DFT results

Crystal & Space group & Theory & Density [g/cm³] & Energy above competing phases [meV/atom] & Cohesive energy [eV/atom] & States at Fermi level [per eV per atom] \\
\hline
Hf4NbN5 & P-6m2 & DFT (r2SCAN) & 12.69 & 109 & 7.27 & 0.22 \\
D1a Ni$_4$W & - & DFT (r2SCAN) & 12.26 & -7 & 5.36 & 0.87 \\